DFT results

- ZrP₂O₆F₂ in P3̄m1, nanosheet, 2-layer slab: rev-vdW-DF2 electron affinity χ 4.0 eV
- LiCl (lithium chloride) in P4₂/mnm, (110) surface plane, 11.6 Å thick layer: hybrid DFT (HSE06) electron affinity χ 1.8 eV
- (112̄0)-oriented BaMgBiH surface in P3m1, 9.6 Å thick layer: HISS electron affinity χ 2.4 eV
- (112̄0)-oriented K₂Pb₂AsSb surface in P3m1, 4.4 Å thick layer: DFT (r2SCAN) electron affinity χ 1.8 eV
- (112̄0)-oriented Ga₄AlP₅ surface in R3m, 5.8 Å thick layer: DFT (r2SCAN) electron affinity χ 5.0 eV
- (100)-oriented TlAsSe₃ surface in P2₁, 14.3 Å thick layer: DFT (r2SCAN) electron affinity χ 3.8 eV
- RhTeCl in C2/m, nanosheet, number of layers: 1: rVV10 electron affinity χ 4.6 eV
- (010)-oriented Cu₂CdGeSSe₃ surface in Cm, 8.0 Å thick layer: DFT-PBEsol electron affinity χ 4.3 eV
- (100)-oriented Cs₂PdTe₂ surface in Immm, 8.1 Å thick layer: HISS electron affinity χ 2.1 eV
- SbSeCl in P3m1, nanosheet, number of layers: 1: HSE12 (remark: doubtful) electron affinity χ 4.2 eV
- Sr5SnSe6 in C2/m, (010) surface, 19.6 Å film: DFT-PBEsol electron affinity χ 1.9 eV
- (010)-oriented LaTaN₂O surface in Pbcm, 5.6 Å thick layer: HISS electron affinity χ 1.7 eV
- (112̄0)-oriented LiSn₃BiTe₅ surface in R3m, 8.8 Å thick layer: N12 electron affinity χ 3.6 eV
- (010)-oriented ThTlTe₂Br surface in P2₁/m, 8.9 Å thick layer: DFT (r2SCAN) electron affinity χ 3.7 eV
- (112̄0)-oriented CdIn₄Sb₄S surface in R3m, 9.1 Å thick layer: HSEsol electron affinity χ 3.7 eV
- (111)-oriented Na₂PdH₆ surface in Fm3̄m, 12.5 Å thick layer: r2SCAN-L electron affinity χ 2.5 eV
- Zn2AlNO2 in Cmc21, (100) surface, 14.2 Å film: DFT-PBEsol electron affinity χ 3.9 eV
- UO₃ (uranium(VI) oxide) in P2₁2₁2₁, (100) surface plane, 13.0 Å thick layer: DFT (r2SCAN) electron affinity χ 5.2 eV
- (112̄0)-oriented LiLa₂TaO₆ surface in R3̄, 5.7 Å thick layer: HISS+SOC electron affinity χ 1.6 eV
- Sn₂NiF₆ in P3̄, nanosheet, 2-layer slab: HISS electron affinity χ 2.5 eV
- SrMoO₄ (strontium molybdate) in Cmcm, (100) surface plane, 7.6 Å thick layer: DFT (r2SCAN) electron affinity χ 3.2 eV
- (010)-oriented Ag₂HgSiS₃Se surface in Cm, 7.9 Å thick layer: DFT (r2SCAN) electron affinity χ 4.4 eV
- (112̄0)-oriented In₅NP₃As surface in R3m, 4.1 Å thick layer: TM electron affinity χ 3.7 eV
- K2CN2 in C2/m, (100) surface, 5.4 Å film: HISS electron affinity χ 0.4 eV
- HfSe₃ (hafnium triselenide), nanosheet: DFT-PBEsol electron affinity χ 5.1 eV
- NaO (sodium peroxide) in Immm, (010) surface plane, 14.5 Å thick layer: DFT (r2SCAN) electron affinity χ 2.0 eV
- InAl2As3 in Pmn21, (100) surface, 4.1 Å film: MS0 electron affinity χ 3.6 eV
- Sr2HfTe4 in Pbam, (100) surface, 8.2 Å film: MVS electron affinity χ 3.3 eV
- AgP₂VS₆, Mg replacing P in a sheet, site fraction 1/4: N12-SX (remark: not the ground state; doubtful) electron affinity χ 5.5 eV
- ZnAs2F12 in P-1, sheet, 2 layers: DFT (r2SCAN) electron affinity χ 6.0 eV
- (100)-oriented Cu₂MnSiS₄ surface in I4̄2m, 10.6 Å thick layer: HISS electron affinity χ 5.6 eV
- (010)-oriented In₂PSb surface in Cm, 6.6 Å thick layer: DFT (r2SCAN) electron affinity χ 4.4 eV